Computed values

AgIn2NaSe4 (Aem2) / PET-MAD-S 1.6 (machine-learned potential) / cell volume per atom: 29.3 Å³/atom